First-principles data

formula  space group  method  remark  result
barium stannate (110) [Pm-3m] covered by copper(110) [Fm-3m], fit 2  -  r2SCAN+rVV10 with HSE06 band edges  this method failed a lab check: a barrier's change between two metals on one substrate  Schottky barrier height for electrons -0.324 eV; Schottky barrier height for holes 2.91 eV
magnesium fluoride (100) [P42/mnm] on indium germanate (111) [C2/m], fit 2  -  r2SCAN+rVV10  -  work of separation W_sep 1.29 J m⁻²; closest atomic contact across the interface 1.99 angstrom; potential step due to the interface dipole 0.237 eV
InY2As2  P4/nmm  DFT (r2SCAN)  -  energy liberated by reaction with solid Al 0.00 eV per Al atom; mass of Al taken up in step 1 relative to initial sample mass 0.0 %
zirconia(111) [Fm-3m] on aluminum nitride (0001)A [P63mc]  -  r2SCAN+rVV10  -  work of separation W_sep 3.11 J m⁻²; closest atomic contact across the interface 1.71 angstrom; potential step due to the interface dipole -1.20 eV
dititanium oxide (01-11) [P-3m1] on zinc sulfide (110) [F-43m]  -  r2SCAN+rVV10  -  closest atomic contact across the interface 2.38 angstrom; potential step due to the interface dipole -1.26 eV
Fm-3m Cu(110) on Pm-3m BaZrO3(100), fit 3  -  r2SCAN+rVV10  this method failed a lab check: work of separation  work of separation W_sep 1.30 J m⁻²
magnesium oxide (100) [Fm-3m]/lanthanum nitride (100) [Fm-3m]  -  r2SCAN+rVV10 with HSE06 band edges  -  valence band offset ΔE_v (positive if lower in LaN) -2.87 eV; conduction band offset ΔE_c (positive if lower in LaN) 3.18 eV
BaNbO3(100) [Pm-3m] on molybdenum ditelluride (001) [P21/m]  -  r2SCAN+rVV10  -  work of separation W_sep 1.08 J m⁻²; closest atomic contact across the interface 3.28 angstrom; contact potential difference Φ(BaNbO3) − Φ(MoTe2) -2.59 eV
lutetium orthovanadate (100) [I41/amd]/thorium silicate (100) [I41/amd]  -  r2SCAN+rVV10 with HSE06 band edges  -  valence band offset ΔE_v (positive if lower in ThSiO4) -0.0655 eV; conduction band offset ΔE_c (positive if lower in ThSiO4) -2.45 eV
Fm-3m AgCl(100) on Fm-3m AgBr(100)  -  r2SCAN+rVV10  -  work of separation W_sep 0.796 J m⁻²; closest atomic contact across the interface 2.73 angstrom; potential step due to the interface dipole 0.311 eV
InZn2Mg2NS4  Pca21  DFT (r2SCAN)  -  average volume per atom 19.8 Å³/atom
aluminum antimonide (111)A [F-43m] covered by NdGa2(0001) [P6/mmm], fit 4  -  r2SCAN+rVV10 with HSE06 band edges  this method failed a lab check: a barrier's change between two metals on one substrate; 4f levels left out  Schottky barrier height for electrons 0.561 eV; Schottky barrier height for holes 0.993 eV